| Formula | Space group | Case | Theory | Remark | Result |
|---|---|---|---|---|---|
| the reaction CoCl2* + Si* → CoCl* + SiCl* on Co/Si-terminated CoSi2(110) | - | - | rev-vdW-DF2 | the saddle is only one stage's, and another may be higher; DFT didn't follow the whole path | breaking Co-Cl bond distance at the TS 2.17 angstrom; Cl-Si bond length in the transition state (forming bond) 2.92 angstrom; absolute value of the transition-state imaginary frequency, frozen slab 46 cm⁻¹; q_Bader(ads) at the TS -0.48 e; ΔE_ZPE‡ for the forward reaction -0.01 eV |
| bond-cleaving attack of HF, accompanied by HCl, on the Si–N bond of the Si3N4 cluster model Si(NH2)F2-N(SiH3)2 in water | - | 3 additional explicit water molecules, 1 M preassociated etchant, associative pathway | r2SCAN-D4/SMD//B3LYP-D4 | this method missed its lab check; in ωB97M-V/SMD it lies below a neighboring minimum, so is no barrier from that side | first transition-state free energy with respect to infinitely separated reactants (silicon–fluorine bond formation and hydrogen transfer, 25 °C) 14.9 kJ mol⁻¹; TS3 free energy referenced to the free reactants (H transfer, 25 °C) -45.2 kJ mol⁻¹ |
| clean cobalt (0001) surface | - | reaction SiCl4 → SiCl3* + Cl* (dissociative adsorption), 0.84 nm² slab cell | r2SCAN+rVV10 | - | net charge of the reacting Si atom from Bader analysis of the transition state 2.66 e; net charge of the reacting Cl atom from Bader analysis of the transition state -0.74 e |
| hydroxylated α-cristobalite SiO2(101) (single silanols, 4.9 OH/nm²) | - | band of the Si-O stretch of OH bonded to La and Si (mixed with the Si-O stretch of OH bonded to Si; one mode per cell) at the reacting site before the step La-O-H* + HfCl4 → La-O-HfCl3* + HCl (earlier: LaCp3 binds at O-H and loses Cp as CpH, then H2O replaces the grafted group's Cp with OH, releasing CpH (twice)), lateral cell size 1.6 nm² | DFT (PBEsol) | not checked against measurements; other bonds also changed, which the equation doesn't show | infrared intensity I⊥ (per cell, field perpendicular to the surface plane) 7.1 km/mol |
| Si(001)/SiO2 system | - | Si dangling bond (backed by three Si, a model of the Pb1 centre) near the interface, 0.6 Å into the Si from interface 2, total charge 0, reaction: Si-H + H2S → Si-SH + H2 | HSE06 + transition-state theory with a kT/h prefactor | one path at one site in one model; the reactants have a lower arrangement; not checked against measurements | log10 kf (kf in s⁻¹, ZPE-corrected) at 125 °C -4.3; log10 kf (kf in s⁻¹, ZPE-corrected) at 400 °C 3.0 |
| reaction Ru(cymene)(tmm)* + O* → Ru(cyclo[C(CH(CH3)2)CHCHC(CH2)CHCH])(tmm)* + OH* on Ru(0001) precovered with 5.0 O per nm² | - | 1.59 nm² cell, cymene: p-cymene, tmm: trimethylenemethane | r2SCAN+rVV10//rev-vdW-DF2 | the same calculation in rev-vdW-DF2 missed its lab check on clean surfaces' barriers | barrier height from the separately adsorbed reactants 1.28 eV |
| aqueous cleavage of the Si-As bond of SiH2(OH)-AsH2 (a cluster model of arsenic-doped silicon) by HF with H3O⁺ | - | 3 additional explicit water molecules, 1 M preassociated etchant, associative pathway | LC-ωPBE-D3(BJ)/SMD//B3LYP-D4 | this method missed its lab check; in ωB97M-V/SMD it lies below a neighboring minimum, so is no barrier from that side | TS3 free energy referenced to the free reactants (H transfer, 25 °C) 15.0 kJ mol⁻¹ |
| alpha-quartz GeO2 | P3121 | Mg on Ge's site, charge +2, spin 2, about C1 symmetry, nucleus: O with 2 Ge at 1.75 to 1.76 Å, 5.56 Å from the atom with the most spin | HSE06 hybrid DFT | a lower, rearranged state exists; the ground state is unsure | smallest-magnitude principal value of the ¹⁷O hyperfine tensor -2.65 MHz; principal component of A(¹⁷O) with the second-largest magnitude -2.69 MHz; principal component of A(¹⁷O) with the largest absolute value -6.51 MHz; core spin-polarisation contribution to A_iso(¹⁷O) 0.93 MHz |